Crystal, Symmetry, Functional, Formation energy per atom [eV per atom]
Nb2Co, I4/mcm, r²SCAN, -0.09
Sc6Te2Se, P-62m, r²SCAN, -1.00
Rb2NaP, P63/mmc, r2SCAN+rVV10, -0.37
NaCaP, F-43m, r2SCAN+rVV10, -0.99
Ba3SrSn2O6, P-3m1, r²SCAN, -2.47
3R-YCuO2, -, r²SCAN, -2.60
PbPo, Fm-3m, r2SCAN+rVV10, -0.34
β-CdP2, P43212, r²SCAN, -0.20